First-principles data

We ran PBEsol on NaVS2 (C2/m) (+3% biaxial strain in the (001) plane) and found that its lattice constant a is 6.157 Å, its lattice constant b is 3.531 Å, its lattice constant c is 6.812 Å, its density is 3.248 g/cm³, its mean distance to the nearest neighbour is 2.525 Å and its shortest distance from S to its first shell of neighbours is 2.431 Å.
When Rb4CoO3 (P-1) is calculated with PBE+U, the lattice constant a is 6.904 Å, the lattice constant b is 6.989 Å and the lattice constant c is 9.505 Å.